formula & space group & system & functional & remark & result \\
\hline
Al4Ni3Ti & #139 & - & DFT-PBEsol & - & formation energy from the elements -0.52 eV atom⁻¹ \\
w-boron nitride & - & Fe-on-B substitution, 1 in 36 & DFT-PBEsol & - & calculated HOMO-LUMO energy gap ΔE_HL 0.119 eV \\
CaZn7O8 & P3m1 & - & WC & - & calculated widest gap in the density of states around E_F 1.229 eV; calculated HOMO-LUMO energy gap ΔE_HL 1.229 eV \\
Hf2N3V & #164 & (10-10) surface plane, 10.8 Å film & SevenNet-l3i5 (machine-learned potential) & - & γ_surf 2.03 J/m^2 \\
monoclinic gallium oxide & - & Zr-on-Ga substitution (4-fold site), 1 in 12 & DFT-r2SCAN & doubtful & substitution energy E_sub -1.31 eV \\
Sc2CrC2 & C2/m & (001) surface, 11.0 Å film & HSE03 & - & calculated E_gap 0.00 eV \\
Cl6CsV & #216 & (110) surface plane, 7.1 Å film & DFT-r2SCAN & - & valence band maximum below the vacuum level 7.43 eV \\
Br4Cs2I2Pd & #139 & neutral I on the Br site, 36-atom cell, from the pure elements & DFT-r2SCAN & - & ΔE_f 0.43 eV \\
Al5Ca2Ga2 & #123 & - & DFT-r2SCAN & - & electronic DOS in a window of about ±0.4 eV centered on the Fermi energy 0.305 states/eV per atom \\
CGe7Si4Sn4 & #6 & neutral Si vacancy (site 3 of 4), 32-atom cell & DFT-PBEsol & - & average outward displacement of the defect's nearest neighbors -0.499 Å; largest displacement magnitude among host-lattice atoms 1.731 Å \\
NbSeTe & #160 & freestanding sheet, 1 layer & r2SCAN+SOC & doubtful: it includes the strain energy of another functional's geometry & formation energy from the elements -0.72 eV atom⁻¹ \\
MoSe4Sn & - & Te-on-Se substitution (next to 2 Mo and 1 Sn) in a sheet, 1 in 24 & SevenNet-l3i5 (machine-learned potential) & - & substitution energy E_sub 0.28 eV \\
6H-BaFeO3 & P63/mmc & - & DFT-PBEsol & - & cell parameter a 5.575 Å; c-axis length 13.56 Å \\
CuIrPdTi & #216 & Ni-on-Ir substitution, 1 in 8 & DFT (LDA) & - & electronic DOS in a window of about ±0.4 eV centered on the Fermi energy 0.453 states/eV per atom \\
Sn2TiV5 & #115 & neutral Ti vacancy, 32-atom cell, from the pure elements & SevenNet-0 (machine-learned potential) & - & ΔE_f 1.58 eV \\
Al2CoCuNi & #156 & (11-20) surface plane, 7.8 Å film & DFT-PBEsol & - & E_vac − E_F 4.69 eV \\
Hf2Pt9Zn & #123 & Sc-on-Hf substitution, 1 in 8 & DFT-r2SCAN & - & substitution energy E_sub 0.16 eV \\
Mg3O8Sn2Zn & #44 & neutral Zn on the Sn site, 28-atom cell & CAM-B3LYP & - & calculated widest gap in the density of states around E_F 2.302 eV; calculated HOMO-LUMO energy gap ΔE_HL 0.000 eV; net spin magnetisation per cell 2 Bohr magnetons; maximum site-projected spin moment 0.297 Bohr magnetons \\
Ca2Pd3Bi & R-3m & Sr substituting for Ca, 6.25% Sr & DFT-r2SCAN & - & cell parameter a 5.696 Å; c-axis length 13.60 Å; average of the 16 shortest interatomic distances from the doping site 3.384 Å; volumetric strain based on volume per atom 0.517 % \\
As4B5Sb & #160 & (11-20) surface plane, 5.2 Å film & DFT-HSE06 & - & calculated E_gap 0.00 eV \\
HfSbS4 & C2/m & sheet, 2 layers & rev-vdW-DF2 & doubtful & E_vac − E_F 6.20 eV \\
AsPVW & #31 & - & SevenNet-0 (machine-learned potential) & - & shear modulus (VRH average) 44.50 GPa; Hill Young's modulus E_H 121.5 GPa; Poisson's ratio (Hill) 0.366; longitudinal wave speed c_L in a polycrystal 4.776 km/s; transverse sound velocity v_t of the polycrystalline aggregate 2.198 km/s; θ_D^el 296.6 K \\
Hf5NbRu6 & #71 & (001) surface plane, 13.6 Å film & DFT-r2SCAN & - & γ_surf 2.28 J/m^2 \\
Ba2ScZrO6 & Fm-3m & neutral Ba interstitial, 30-atom cell & DFT-HSE06 & - & electronic DOS in a window of about ±0.4 eV centered on the Fermi energy 0.446 states/eV per atom \\